Cs2F6LiN [Fm-3m, No. 225] was studied in HSE06 hybrid DFT, where its CBM effective mass equals 1.63 m_0.
Within DFT (PBEsol), Ca2S3Se3Sn4 [P2/m, No. 10] is found to have an elastic Debye temperature θ_D of 288.2 K.
Within r2SCAN meta-GGA, Al4BaCaSe4Te4 [C222, No. 21] is found to have a volume of 31.1 Å^3/atom.
GeHg8 [I4/mmm, No. 139] was studied in r²SCAN+rVV10+SOC, where its formation energy per atom equals 0.11 eV per atom.
Within optB86b-vdW, Ni6In2SnSb [Pmm2] is found to have a density of states within about 0.2 eV of the Fermi energy of 0.607 states/eV per atom.
Within HSE06 hybrid DFT, As2FeY6 [P-62m, No. 189] is found to have a density of states within about 0.2 eV of the Fermi energy of 0.611 states/eV per atom, a spin polarization ratio near the Fermi energy of -29.15 % and a largest local spin magnetic moment μ_spin of 2.836 μ_B.
Ca2Ir4LiSi3 [P-4m2, No. 115] was studied in r2SCAN meta-GGA, where its formation energy per atom equals -0.87 eV per atom.
Within SevenNet-l3i5 (machine-learned potential), Sr2YBiO2Te3 [Cm] is found to have a volume of 28.5 Å^3/atom.